Simulation summary

compound & symmetry & functional & remark & result & observed \\
\hline
Cd4SiTe6 & Cc & HSE06 hybrid DFT & - & theoretical minimum direct energy gap 1.11 eV & - \\
Ce₂ThO₆ & #139 & HSE06 hybrid DFT & - & theoretical minimum direct energy gap 3.49 eV & - \\
CsInTi₂O₆ & #2 & HSE06 hybrid DFT & - & theoretical minimum direct energy gap 4.86 eV & - \\
Ga₂O₃ & #139 & HSE06 hybrid DFT & - & theoretical minimum direct energy gap 2.57 eV & Ga2O3 (β, C2/m): smallest direct gap = 4.9 eV (ARPES) \\
NaNdTiO4 & P4/nmm & HSE06 hybrid DFT & 4f levels left out & theoretical minimum direct energy gap 4.34 eV & - \\
Ra₃Ga₂O₅Br₂ & #139 & HSE06 hybrid DFT & - & theoretical minimum direct energy gap 2.35 eV & - \\
NaAg2TaS4 & I-42m & HSE06 hybrid DFT & - & theoretical minimum direct energy gap 3.05 eV & - \\
AlTaO4 & I41md & r2SCAN meta-GGA & - & theoretical minimum direct energy gap 3.22 eV; theoretical band gap with SOC 3.19 eV & - \\